Simulation summary

formula & symmetry & functional & remark & result \\
\hline
cubic NiLi7 & Fm-3m & LDA & - & DOS within ~0.2 eV of EF 0.422 states/eV per atom \\
CdCo2O3 & P3m1 & r2SCAN & not the ground state & DOS within ~0.2 eV of EF 0.484 states/eV per atom; near-EF spin polarization -94.42 %; highest spin moment of any atom 2.523 μ_B \\